{"formula": "CsLiCeCl6", "sg": "P-31c", "xc": "r2SCAN+rVV10", "ΔHf [eV per atom]": -2.28}
{"formula": "hexagonal HfTiInC", "sg": "No. 186", "xc": "DFT (r2SCAN)", "ΔHf [eV per atom]": -0.79}
{"formula": "elpasolite Cs2NaLaF6", "xc": "DFT (r2SCAN)", "ΔHf [eV per atom]": -3.54}
{"formula": "monoclinic Rb3PaGe2Te6", "sg": "No. 12", "xc": "r2SCAN+rVV10", "ΔHf [eV per atom]": -0.82}
{"formula": "monoclinic Ba2Ir2Sn2N", "sg": "No. 12", "xc": "DFT (r2SCAN)", "ΔHf [eV per atom]": -0.61}
{"formula": "monoclinic Sc6InP2Se3", "sg": "No. 12", "xc": "DFT (r2SCAN)", "ΔHf [eV per atom]": -1.55}
{"formula": "monoclinic Y2Co2Al", "sg": "No. 15", "xc": "DFT (r2SCAN)", "ΔHf [eV per atom]": -0.26}
{"formula": "tetragonal TlPbCu2F8", "sg": "No. 82", "xc": "DFT (r2SCAN)", "ΔHf [eV per atom]": -1.96}
{"formula": "Zr2GaBi3", "sg": "P-4m2", "xc": "DFT (r2SCAN)", "ΔHf [eV per atom]": -0.38}
{"formula": "Pd2SnSe3", "sg": "P-3m1", "xc": "DFT (r2SCAN)", "ΔHf [eV per atom]": -0.38}
{"formula": "monoclinic Tl2MnBr4", "sg": "No. 11", "xc": "r2SCAN+U+rVV10", "ΔHf [eV per atom]": -1.05}
{"formula": "Mg2CdZnS4", "sg": "I-42m", "xc": "DFT (r2SCAN)", "ΔHf [eV per atom]": -1.26}
{"formula": "hexagonal FrSnP", "sg": "No. 186", "xc": "r2SCAN+rVV10", "ΔHf [eV per atom]": -0.40}
{"formula": "monoclinic InTiF4", "sg": "No. 15", "xc": "r2SCAN+U", "ΔHf [eV per atom]": -3.08}
{"formula": "K3CePa2O9", "sg": "P-3m1", "xc": "DFT (r2SCAN)", "ΔHf [eV per atom]": -3.09}
{"formula": "monoclinic Nb3Mn8In", "sg": "No. 8", "xc": "DFT (r2SCAN)", "ΔHf [eV per atom]": -0.04}
{"formula": "orthorhombic RbBe2AsH2", "sg": "No. 63", "xc": "DFT (r2SCAN)", "ΔHf [eV per atom]": -0.40}
{"formula": "cubic Ba2ZnRuO6", "sg": "No. 225", "xc": "DFT (r2SCAN)", "ΔHf [eV per atom]": -2.07}
{"formula": "rhombohedral Eu2AsI", "sg": "No. 166", "xc": "r2SCAN+rVV10", "ΔHf [eV per atom]": -1.68}
{"formula": "orthorhombic Fe11InO16", "sg": "No. 63", "xc": "r2SCAN+U", "ΔHf [eV per atom]": -1.66}
{"formula": "monoclinic C8H9NO2", "sg": "No. 14", "xc": "r2SCAN+rVV10", "ΔHf [eV per atom]": -0.18}
{"formula": "orthorhombic Rb2CoO4", "sg": "No. 62", "xc": "r2SCAN+U", "ΔHf [eV per atom]": -1.10}
{"formula": "VPd5Cu2", "sg": "I4/mmm", "xc": "DFT (r2SCAN)", "ΔHf [eV per atom]": -0.20}
{"formula": "tetragonal BaScSn", "sg": "No. 129", "xc": "DFT (r2SCAN)", "ΔHf [eV per atom]": -0.70}
{"formula": "cubic ErPt4In", "sg": "No. 216", "xc": "DFT (r2SCAN)", "ΔHf [eV per atom]": -0.88}
{"formula": "YAc(CN2)3", "sg": "R3", "xc": "DFT (r2SCAN)", "ΔHf [eV per atom]": -0.87}
{"formula": "YZr7", "sg": "Fm-3m", "xc": "DFT (r2SCAN)", "ΔHf [eV per atom]": 0.12}
{"formula": "monoclinic Re2BrCl8", "sg": "No. 12", "xc": "r2SCAN+rVV10", "ΔHf [eV per atom]": -0.71}
{"formula": "tetragonal UCTe", "sg": "No. 129", "xc": "DFT (r2SCAN)", "ΔHf [eV per atom]": -0.52}
{"formula": "rhombohedral RbPaSe2", "sg": "No. 166", "xc": "r2SCAN+rVV10", "ΔHf [eV per atom]": -1.54}
{"formula": "triclinic Tl2IF5", "sg": "No. 2", "xc": "r2SCAN+rVV10", "ΔHf [eV per atom]": -1.69}
{"formula": "tetragonal plutonium tetraboride", "sg": "No. 127", "xc": "DFT (r2SCAN)", "ΔHf [eV per atom]": -0.60}